Computed values

Ag11CuSn4 in Amm2, no. 38, biaxial ε∥ = +2.4%, (001) plane by PBE => lattice constant a 4.914 angstrom, b 12.32 angstrom, cell length c 10.23 angstrom, density 9.243 g/cm³, mean distance to the closest neighbouring atom 2.931 angstrom, shortest Sn–X distance (X in the first shell) 2.924 angstrom
WMo3S2Se6 in Cm by r²SCAN+D3(BJ) => lattice constant a 26.41 angstrom, b 3.266 angstrom, cell length c 5.656 angstrom, density 7.027 g/cm³, mean distance to the closest neighbouring atom 2.464 angstrom, angle β between the conventional lattice vectors a and c 102.0 deg
TiTaRu2 in P4/mmm, no. 123, biaxial ε∥ = +0.5%, (001) plane by r2SCAN => lattice constant a 3.110 angstrom, cell length c 6.249 angstrom, density 11.84 g/cm³, mean distance to the closest neighbouring atom 2.685 angstrom, shortest Ru–X distance (X in the first shell) 2.672 angstrom, d_max from Ru to its first coordination shell 3.215 angstrom
ordered Ge0.4Si0.6 in Imm2, no. 44, +0.5% uniaxial strain parallel to [001] by r2SCAN => lattice constant a 3.901 angstrom, b 3.903 angstrom, cell length c 27.74 angstrom, density 3.609 g/cm³, mean distance to the closest neighbouring atom 2.386 angstrom, shortest Si–X distance (X in the first shell) 2.369 angstrom
ordered CdSe0.2Te0.8 in R3m, no. 160 by PBEsol => lattice constant a 4.538 angstrom, cell length c 55.48 angstrom, density 5.797 g/cm³, mean distance to the closest neighbouring atom 2.757 angstrom, shortest Cd–X distance (X in the first shell) 2.640 angstrom, d_max from Cd to its first coordination shell 2.817 angstrom
AgCu2Al in F-43m, no. 216 by PBE => lattice constant a 6.086 angstrom, density 7.720 g/cm³, mean distance to the closest neighbouring atom 2.635 angstrom, shortest Al–X distance (X in the first shell) 2.635 angstrom, d_max from Al to its first coordination shell 2.635 angstrom
ScNb3 in P2/m by PBEsol => lattice constant a 2.845 angstrom, b 4.653 angstrom, cell length c 5.618 angstrom, density 7.323 g/cm³, mean distance to the closest neighbouring atom 2.812 angstrom, angle β between the conventional lattice vectors a and c 99.33 deg
ordered Sc0.5In0.25Al0.25N in P4/mmm, no. 123 by PBEsol => lattice constant a 3.144 angstrom, cell length c 8.895 angstrom, density 5.435 g/cm³, mean distance to the closest neighbouring atom 2.104 angstrom
LaLuO3 (lanthanum lutetium oxide) in P3m1, no. 156, biaxial ε∥ = +1%, (0001) plane by PBE => lattice constant a 3.823 angstrom, cell length c 17.74 angstrom, density 8.027 g/cm³, mean distance to the closest neighbouring atom 2.335 angstrom, shortest O–X distance (X in the first shell) 2.174 angstrom, d_max from O to its first coordination shell 3.145 angstrom